Calculated properties

The etch step (*Si)3SiH + Cl2(g) → (*Si)3SiCl + HCl(g) (Cl2 replacing H) on Si(111) with every top Si atom bearing a single H (surface unit cell of 1.15 nm²) was studied in rev-vdW-DF2//r2SCAN+rVV10 (remark: not checked against measurements), where its adsorption energy before reaction (negative if bound) equals -0.25 eV, its reaction energy (from the separated reactants to the separated products) equals -2.61 eV, its reaction energy (from the separated reactants to the adsorbed products, before desorption) equals -2.71 eV and its desorption energy of the gaseous product equals 0.10 eV.

The reaction H2O(g) → OH* + H* (dissociative adsorption) at the two atoms of one dimer (bare Ge and bare Ge) on adsorbate-free Si(001)-(2×1) (surface cell area 2.36 nm²) was studied in RPBE//r2SCAN+rVV10 (remark: not checked against measurements; the adsorbed state is at another site), where its adsorption energy before reaction (negative if bound) equals -0.42 eV.

The ligand transfer F* + HI → I* + HF, which hands I to a top Si atom (originally bonded to 3 O and 1 F) on F-covered α-cristobalite SiO2(101), 4.9 F per nm² (surface unit cell of 1.63 nm²) was studied in rev-vdW-DF2//r2SCAN+rVV10 (remark: not checked against measurements), where its adsorption energy before reaction (negative if bound) equals -0.20 eV, its reaction energy (from the separated reactants to the separated products) equals 0.68 eV, its reaction energy (from the separated reactants to the adsorbed products, before desorption) equals 0.52 eV and its desorption energy of the gaseous product equals 0.16 eV.